With rev-vdW-DF2, we obtain for NH adsorbed at the bare (100) facet of TiN (adsorbed without dissociation, 0.86/nm²) (remark: the program warned about an electronic state; a bond of the surface opens) a shortest N(adsorbate)-Ti(surface) bond length of 1.72 Å.